| compound | system | functional | remark | E<sub>coads</sub> (both molecules before reaction, negative when bound) [eV] | E<sub>rxn</sub> (non-interacting products minus non-interacting reactants) [eV] | ΔE<sub>rxn</sub> from isolated reactants to adsorbed products (before desorption) [eV] | total desorption energy of the two gaseous products [eV] |
|---|---|---|---|---|---|---|---|
| (101) surface of α-cristobalite SiO<sub>2</sub> with a single-silanol density of 4.9 nm⁻² | etch step (*CH2)SiF3 + HF(g) + H2O(g) → *CH3 + H2O(g) + SiF4(g) (HF breaking the last Si-C back bond, with H2O as the proton's relay), 1.63 nm² cell | HSE06-D3(BJ)//r²SCAN+rVV10 with a ωB97M-V cluster correction | not checked against measurements | -1.33 | -1.00 | -1.68 | 0.67 |